Computed values

Hf<sub>3</sub>S<sub>5</sub>Te [#8], nanosheet, 2 layers by r²SCAN+rVV10 (remark: doubtful: the gap is so narrow that the bands may be crossed or inverted) => calculated E<sub>g</sub> (direct) 0.293 eV
SrBiO2Br [Cmcm], (100) surface, 5.9 Å film by PBE => calculated E<sub>g</sub> (direct) 2.361 eV
NaNbCl6 [P21/c], sheet, 2 layers by HSE06@PBE => calculated E<sub>g</sub> (direct) 3.908 eV
KCaCO<sub>3</sub>F, (11-20)-cut slab, about 8 Å thick, with S for the outermost O by r²SCAN+rVV10 => calculated E<sub>g</sub> (direct) 3.913 eV
Na3VO4 [I-42m], (100) surface, 5.0 Å film by PBEsol => calculated E<sub>g</sub> (direct) 2.804 eV
Hf<sub>2</sub>TiS<sub>6</sub> [#12], nanosheet, 1 layer by LDA => calculated E<sub>g</sub> (direct) 0.528 eV
tetragonal bismuthyl bromide, nanosheet, 2 layers by HSE06@PBE => calculated E<sub>g</sub> (direct) 3.579 eV [lab value: bulk BiOBr (P4/nmm): smallest direct gap 3.0 eV (293 K, optical absorption)]
GaAlAsBi(11-20) surface [#160], 10.5 Å film by PBE+D4 => calculated E<sub>g</sub> (direct) 0.364 eV